Computed values

Q: What does rSCAN give for ZrGeO4 (Cmmm) (remark: doubtful: it includes the strain energy of another functional's geometry)?
A: The formation energy is -2.69 eV per atom.

Task: estimate the LDA result for Pt$_{10}$GaSn (P$\bar{1}$).
Answer: density of states within about 0.4 eV of the Fermi level 0.858 states/eV per atom

Task: estimate the LDA result for BaHgGa2Al (I-4m2) (on the lattice of BaZnGa2Al).
Answer: density of states within about 0.2 eV of the Fermi level 0.260 states/eV per atom

Task: estimate the PET-OMAD-S (machine-learned potential) result for CsKRb2Te2 (P-3m1).
Answer: volume 41.2 Å³ per atom